When B1-phase Al₀.₈₃Sc₀.₁₇N with Ga occupying 50% of cation sites (stress-free, one quasi-random Ga24Al16Sc8N48 cell) is calculated with r²SCAN (remark: the same calculation in HSE06 missed its lab check), the computed band gap (counting any defect levels) is 2.47 eV. We ran HSE06 on r2SCAN+rVV10 geometries on polar orthorhombic (Pca21) Hf0.5Zr0.5O2 with Ga on 6.25% of the cation sites and compensating vacancies on 1.56% of the O sites (clamped to the polar phase's (111) plane at 0% biaxial strain, in its own lowest orientation, one quasi-random Hf15Zr15Ga2O63 cell) (remark: not checked against measurements) and found that its computed band gap (counting any defect levels) is 5.14 eV. We ran HSE06 on r2SCAN+rVV10 geometries on rock-salt MgO with 1 Be for Mg in 16 formula units ((111) film at +2% biaxial strain, space group Cm) (remark: not checked against measurements) and found that its computed band gap is 6.07 eV. We ran HSE06 on r2SCAN+rVV10 geometries on polar Pca2₁ orthorhombic HfO₂ ((001) film at +2% biaxial strain) (remark: not checked against measurements) and found that its computed band gap is 6.14 eV. We ran r²SCAN on Na/B co-substituted wurtzite ZnO with cation-site fractions of 4.17% Na and 4.17% B (stress-free, one quasi-random Zn44Na2B2O48 cell) (remark: the same calculation in HSE06 missed its lab check) and found that its computed band gap (counting any defect levels) is 1.28 eV. When Sn:HfO₂, monoclinic P21/c, with Sn on 6.25% of cation sites and uncompensated V_O on 3.12% of O sites (stress-free, one quasi-random Hf30Sn2O62 cell) is calculated with GGA-PBEsol (remark: not checked against measurements), the computed band gap (counting any defect levels) is 2.82 eV. We ran GGA-PBEsol on polar orthorhombic Hf₀.₅Zr₀.₅O₂ (space group 29) with cation-site Y at 6.25% and compensating O vacancies on 1.56% of the O sublattice (clamped to the polar phase's (111) plane at +3% biaxial strain, in its own lowest orientation, one quasi-random Hf15Zr15Y2O63 cell) (remark: not checked against measurements) and found that its computed band gap (counting any defect levels) is 3.49 eV. We ran HSE06 on r2SCAN+rVV10 geometries on layer-ordered Sc-substituted GaN (layered hexagonal, no buckling allowed, 41.7 cation% Sc in total, all in alternate basal planes) (stress-free, Ga28Sc20N48 cell) (remark: this method missed its lab check) and found that its computed band gap (counting any defect levels) is 1.84 eV. When Er-doped zinc-blende AlN (41.7% of cations replaced) (stress-free, one quasi-random Al28Er20N48 cell) is calculated with r²SCAN (remark: the same calculation in HSE06 missed its lab check; 4f levels left out), the computed band gap (counting any defect levels) is 2.75 eV. When antipolar orthorhombic Pbca Hf₀.₅Zr₀.₅O₂ with a strontium cation fraction of 6.25% and a compensating oxygen-vacancy concentration of 3.12% of O sites (stress-free, one quasi-random Hf15Zr15Sr2O62 cell) is calculated with LDA (remark: not checked against measurements), the computed band gap (counting any defect levels) is 3.82 eV. When Sn-substituted HfO₂ with the tetragonal P42/nmc structure and an Sn cation fraction of 6.25% (clamped to the polar phase's (111) plane at 0% biaxial strain, in its own lowest orientation, one quasi-random Hf30Sn2O64 cell) is calculated with HSE06 on r2SCAN+rVV10 geometries (remark: not checked against measurements; the tetragonal cell is distorted, and is tetragonal only on average), the computed band gap (counting any defect levels) is 5.94 eV. We ran r2SCAN+rVV10 on perovskite-structured SrHfO₃ ((001) film at +3% biaxial strain, space group Pnma) (remark: not checked against measurements) and found that its computed band gap is 4.49 eV. When polar orthorhombic Hf₀.₅Zr₀.₅O₂ (space group 29) with cation-site Zn at 3.12% and compensating O vacancies on 1.56% of the O sublattice ((001) film at -2% biaxial strain, one quasi-random Zr16Hf15ZnO63 cell) is calculated with GGA-PBEsol (remark: not checked against measurements), the computed band gap (counting any defect levels) is 3.60 eV. When Ca/Zr co-substituted wurtzite AlN with cation-site fractions of 16.7% Ca and 16.7% Zr (stress-free, one quasi-random Al32Ca8Zr8N48 cell, lowest unconstrained path found for polarization reversal in 48 formula units) is calculated with HSE06 on r2SCAN+rVV10 geometries, the computed band gap (at the transition state) is 3.06 eV. We ran HSE06 on r2SCAN+rVV10 geometries on antipolar orthorhombic (Pbca) Hf0.5Zr0.5O2 with Gd on 12.5% of the cation sites and Nb on 12.5% of the cation sites (stress-free, one quasi-random Hf12Zr12Gd4Nb4O64 cell) (remark: not checked against measurements; 4f levels left out) and found that its computed band gap (counting any defect levels) is 4.40 eV. When the (101̄0)-plane 180° domain wall of wz-GaN (the zigzag inversion boundary IDB*, at +5% biaxial strain across the polar axis) is calculated with r2SCAN+rVV10 (remark: not checked against measurements; small changes of the gap are unreliable), the computed band gap (of a single domain, on the supercell's k-mesh) is 1.70 eV, the computed band gap (with the walls, on the supercell's k-mesh) is 1.66 eV, the upward shift of the valence band top from its single-domain position is 0.03 eV and the conduction band offset relative to a single domain is -0.01 eV. When α-PbO₂-structured TiO₂ with 1 Ba replacing Ti and 1 vacant O site for every 12 formula units (lowest arrangement found, stress-free, space group P1) is calculated with HSE06 on r2SCAN+rVV10 geometries (remark: not checked against measurements; the α-PbO2-type cell is probably only metastable; the α-PbO2-type cell is partly reconstructed; the α-PbO2-type cell's phonons weren't tested), the computed band gap is 4.20 eV. When AlN in the flat-layer P6_3/mmc-type hexagonal structure (planarity imposed), with Ca on 8.33% and Si on 8.33% of cation sites (stress-free, one quasi-random Al40Ca4Si4N48 cell) is calculated with GGA-PBEsol (remark: the same calculation in HSE06 missed its lab check), the computed band gap (counting any defect levels) is 2.85 eV. When monoclinic (P21/c) Hf0.5Zr0.5O2 with Ce on 6.25% of the cation sites (clamped to the polar phase's (001) plane at -1% biaxial strain, in its own lowest orientation, one quasi-random Hf15Zr15Ce2O64 cell) is calculated with r²SCAN (remark: not checked against measurements), the computed band gap (counting any defect levels) is 2.55 eV. When monoclinic (P21/c) ZrO₂ where Al and Gd occupy 6.25% and 6.25% of the cation sites and compensating vacancies occupy 3.12% of the O sites (stress-free, one quasi-random Zr28Al2Gd2O62 cell) is calculated with LDA (remark: not checked against measurements; 4f levels left out), the computed band gap (counting any defect levels) is 3.43 eV. We ran HSE06 on r2SCAN+rVV10 geometries on Pb-doped orthorhombic Pbcn HfO₂ with 9.38% of cation sites doped and charge-compensating O vacancies on 4.69% of O sites (stress-free, one quasi-random Hf29Pb3O61 cell) (remark: not checked against measurements) and found that its computed band gap (counting any defect levels) is 4.40 eV. We ran LDA on Mg/Ge co-substituted wurtzite GaN with cation-site fractions of 4.17% Mg and 4.17% Ge (stress-free, one quasi-random Ga44Mg2Ge2N48 cell) (remark: the same calculation in HSE06 missed its lab check) and found that its computed band gap (counting any defect levels) is 2.03 eV. We ran GGA-PBEsol on antipolar orthorhombic (Pbca) ZrO2 with Ce on 12.5% of the cation sites, with the dopants filling adjacent cation planes in turn, normal to the polar phase's c axis (stress-free, Zr28Ce4O64 cell) (remark: not checked against measurements) and found that its computed band gap (counting any defect levels) is 2.14 eV. When (Zn, W) co-doped rutile TiO₂ with 1 Zn and 1 W on Ti sites in 8 formula units (lowest arrangement found, stress-free, space group P1) is calculated with GGA-PBEsol (remark: not checked against measurements; functionals give different space groups), the computed band gap is 2.02 eV. When tetragonal (P42/nmc) Hf0.75Zr0.25O2 with Sr on 6.25% of the cation sites and compensating vacancies on 3.12% of the O sites (stress-free, one quasi-random Hf23Zr7Sr2O62 cell) is calculated with GGA-PBEsol (remark: not checked against measurements; the tetragonal cell is distorted, and is tetragonal only on average), the computed band gap (counting any defect levels) is 4.00 eV. When wurtzite Al₀.₆₇Sc₀.₃₃N containing 16.7 at.% gallium relative to total cations ((0001) film at +3% biaxial strain, one quasi-random Al24Sc16Ga8N48 cell, uniform polarization reversal through the layered hexagonal structure) is calculated with HSE06 on r2SCAN+rVV10 geometries, the computed band gap (at the transition state) is 2.75 eV. We ran rev-vdW-DF2 with spin-orbit coupling on a stack of MoSe2, MoSe2 and WSe2 (bottom to top) in AbA BaB CbC stacking (sites lettered from the bottom, anions in capitals, strained to a common lattice) (remark: not checked against measurements) and found that its computed band gap is 0.94 eV. When polar orthorhombic (Pca21) ZrO2 with Al on 6.25% of the cation sites and compensating vacancies on 1.56% of the O sites ((001) film at +1% biaxial strain, one quasi-random Zr30Al2O63 cell, uniform polarization reversal with oxygen crossing the cation planes, through Pbcm) is calculated with HSE06 on r2SCAN+rVV10 geometries, the computed band gap (at the transition state) is 4.88 eV. When Mg/Ti co-substituted wurtzite AlN with cation-site fractions of 16.7% Mg and 16.7% Ti ((0001) film at -2% biaxial strain, one quasi-random Al32Mg8Ti8N48 cell) is calculated with r2SCAN+rVV10 (remark: the same calculation in HSE06 missed its lab check), the computed band gap (counting any defect levels) is 1.75 eV. When polar orthorhombic HfO₂ (space group 29) with cation-site Y at 6.25% and compensating O vacancies on 1.56% of the O sublattice ((111) film at +2% biaxial strain, one quasi-random Hf30Y2O63 cell) is calculated with r²SCAN (remark: not checked against measurements), the computed band gap (counting any defect levels) is 4.00 eV. When Ba-doped rock-salt MgO (1 Ba replacing Mg in 16 formula units) (stress-free, space group Im-3m) is calculated with HSE06 on r2SCAN+rVV10 geometries (remark: not checked against measurements), the computed band gap is 5.63 eV. We ran HSE06 on r2SCAN+rVV10 geometries on Cr-doped zinc-blende AlN (41.7% of cations replaced) (stress-free, one quasi-random Al28Cr20N48 cell) (remark: this method missed its lab check; an electronic state is unsure; a structure has almost no gap, so the k-mesh may be too coarse) and found that its computed band gap (counting any defect levels) is 0.00 eV.